Task: estimate the the study of adsorption in BEEF-vdW (on RPBE's structures) result for the (0 1 0) surface plane of triclinic Ti4GeSi7 in No. 2.
Answer: spread of the adsorption energy of H over BEEF-vdW's ensemble 0.16 eV, spread of the adsorption energy of S over BEEF-vdW's ensemble 0.14 eV and spread of the adsorption energy of H less that of S over BEEF-vdW's ensemble 0.25 eV

Q: What does DFT (r2SCAN) give for orthorhombic Sc3IrO in No. 63?
A: The density is 7.07 g/cm³, the energy above competing phases is 40 meV/atom, the cohesive energy is 6.19 eV/atom and the states at Fermi level is 0.68 per eV per atom.

Task: estimate the DFT (r2SCAN) result for orthorhombic CrWO4 in No. 65.
Answer: largest atomic moment 2.36 μB, magnetisation 0.00 T and lead of parallel spins over the best other order -40 meV per magnetic atom

Q: What does r2SCAN+rVV10 give for cubic Sb4SiSe8 in No. 216?
A: The density is 5.09 g/cm³, the energy above competing phases is 39 meV/atom and the cohesive energy is 3.19 eV/atom.

Task: estimate the RPBE result for the (10-14) surface plane of rhombohedral HfTiC2 in No. 166.
Answer: adsorption energy of H by RPBE -0.49 eV, adsorption energy of N by RPBE -0.06 eV and adsorption energy of H less that of N by RPBE -0.43 eV

Task: estimate the HSE06+D3 result for tetragonal Ga2BiAs in No. 122.
Answer: calculated least direct gap 0.15 eV, density 6.81 g/cm³ and energy above competing phases 43 meV/atom

Task: estimate the DFT (r2SCAN) result for the (01-13) surface plane of trigonal CoNi8 in No. 164.
Answer: surface energy 2.15 J/m²

Q: What does hybrid DFT (HSE06) give for Ba3Ta5O15 in P4/mbm?
A: The net moment is 0.00 μB per atom.

Q: What does DFT (r2SCAN) give for monoclinic Lu2PtSi2 in No. 12?
A: The volume is 18.7 Å³ per atom.

Task: estimate the DFT (r2SCAN) result for tetragonal TaW8 in No. 139.
Answer: energy of formation -0.05 eV per atom

Q: What does r2SCAN+rVV10 give for the (0 0 1) surface plane of triclinic KOs2O6 in No. 2?
A: The work function is 4.34 eV.

Task: estimate the the study of doping limits (r2SCAN, against HSE06's band edges) result for LiNbO3 in Pnma.
Answer: n-type doping limit below the conduction-band bottom -0.10 eV

Q: What does G₀W₀@r2SCAN give for hexagonal Sm3TaO4Br6 in No. 176 (remark: 4f levels left out)?
A: The calculated band gap by G0W0 is 4.98 eV.

Task: estimate the the study of a defect (r2SCAN+rVV10, against HSE06's band edges) result for Zn on In's site in defect chalcopyrite HgIn2Te4 in I-4.
Answer: defect's formation energy in mid-gap, under the growth that favours it 0.26 eV

Task: estimate the r2SCANh result for triclinic Bi17Sc6AlO36 in No. 1.
Answer: net moment 0.00 μB per atom

Q: What does DFT (r2SCAN) give for tetragonal ScAgAl5 in No. 123?
A: The density is 3.83 g/cm³, the energy above competing phases is 89 meV/atom, the cohesive energy is 3.75 eV/atom and the states at Fermi level is 0.31 per eV per atom.

Task: estimate the hybrid DFT (HSE06) result for tetragonal AcNbO4 in No. 88.
Answer: calculated least direct gap 6.08 eV and calculated band gap with spin-orbit coupling 5.99 eV

Task: estimate the DFT (r2SCAN) result for triclinic YTi53C27N27 in No. 1.
Answer: density 5.17 g/cm³, energy above competing phases 28 meV/atom, cohesive energy 6.92 eV/atom and states at Fermi level 0.32 per eV per atom

Task: estimate the HSEsol result for Be2Sn2AsP3 in C2.
Answer: energy of formation -0.28 eV per atom

Task: estimate the DFT (r2SCAN) result for PdInSb in F-43m.
Answer: density 8.40 g/cm³, energy above competing phases 34 meV/atom, cohesive energy 3.42 eV/atom and states at Fermi level 0.32 per eV per atom

Task: estimate the DFT (r2SCAN) result for tetragonal TaMoB in No. 127.
Answer: density 12.37 g/cm³, energy above competing phases 145 meV/atom, cohesive energy 7.09 eV/atom and states at Fermi level 0.36 per eV per atom

Task: estimate the r2SCAN+rVV10 result for orthorhombic Ag2PbTe3 in No. 71.
Answer: density 8.22 g/cm³, energy above competing phases 82 meV/atom, cohesive energy 2.95 eV/atom and states at Fermi level 0.52 per eV per atom

Task: estimate the DFT (r2SCAN) result for tetragonal MoRh18Zn10B8 in No. 127.
Answer: volume 12.2 Å³ per atom

Q: What does DFT (r2SCAN) give for orthorhombic Fe5Zn3 in No. 65?
A: The density is 7.86 g/cm³, the energy above competing phases is 31 meV/atom, the cohesive energy is 3.45 eV/atom and the states at Fermi level is 0.45 per eV per atom.

Q: What does the study of a defect (r2SCAN+rVV10, against HSE06's band edges) give for substitutional titanium on the zinc site (Ti(Zn)) in orthorhombic CdZn4Te4Se in No. 44?
A: The defect's formation energy in mid-gap, under the growth that favours it is 1.34 eV and the defect's formation energy in mid-gap on its cheapest site, under the growth that favours it is 1.34 eV.

Task: estimate the r2SCAN+rVV10 result for Hf5Zn3 in P4/mmm.
Answer: volume 18.8 Å³ per atom

Task: estimate the mBJ result for triclinic Pr3Re2O9 in No. 2 (remark: 4f levels left out).
Answer: calculated excess of the least direct gap over the band gap in mBJ 0.10 eV

Q: What does the study of a defect (r2SCAN, against HSE06's band edges) give for substitutional lead on the bismuth site (Pb(Bi)) in alpha-Bi2O3?
A: The defect's formation energy in mid-gap, under the growth that favours it is 0.25 eV.

Q: What does hybrid DFT (HSE06) give for monoclinic NaGeSbO5 in No. 15?
A: The calculated least direct gap is 4.16 eV, the density is 4.97 g/cm³ and the energy above competing phases is -23 meV/atom.

Task: estimate the DFT (r2SCAN) result for Sc3Ru3BP2 in P-62m.
Answer: shear modulus 117 GPa and Young's modulus 290 GPa

Task: estimate the DFT (r2SCAN) result for monoclinic Lu7Y8RuO16(O2)8 in No. 8.
Answer: density 7.07 g/cm³, energy above competing phases 106 meV/atom and cohesive energy 6.36 eV/atom

Q: What does DFT (r2SCAN) give for chlorine in an interstitial position (Cl(i)) in orthorhombic CoAl4 in No. 65 (remark: with the framework broken)?
A: The binding energy of one added Cl atom is -1.56 eV.